DFT results

r2SCAN+rVV10 shifted to the HSE06 gap run on monoclinic thallium copper rhodium bromide TlCuRhBr6 (C2, monoclinic) finished: calculated absorption onset energy minus bandgap = 0.04 eV, direct optical absorption onset E_onset at 10 μm⁻¹ = 1.47 eV, α at 589 nm (direct transitions only) = 8.5 per μm, ideal PCE at 0.5 μm absorber thickness (direct transitions only) = 31.7 %
r2SCAN+rVV10 shifted to the HSE06 gap run on monoclinic indium selenide In2Se5 (Cc, monoclinic) finished: calculated absorption onset energy minus bandgap = 0.16 eV, direct optical absorption onset E_onset at 10 μm⁻¹ = 2.75 eV, α at 589 nm (direct transitions only) = 1.4 per μm, ideal PCE at 0.5 μm absorber thickness (direct transitions only) = 19.6 %
r2SCAN shifted to the HSE06 gap run on orthorhombic protactinium plutonium nitride Pa3PuN7 (Cmcm, orthorhombic) finished: calculated absorption onset energy minus bandgap = 0.34 eV, direct optical absorption onset E_onset at 10 μm⁻¹ = 2.30 eV, α at 589 nm (direct transitions only) = 2.4 per μm, ideal PCE at 0.5 μm absorber thickness (direct transitions only) = 22.2 %
r2SCAN shifted to the HSE06 gap run on K5BrO6 (C2/m) finished: calculated absorption onset energy minus bandgap = 0.74 eV, direct optical absorption onset E_onset at 10 μm⁻¹ = 3.86 eV, α at 589 nm (direct transitions only) = 0.00 per μm, ideal PCE at 0.5 μm absorber thickness (direct transitions only) = 3.0 %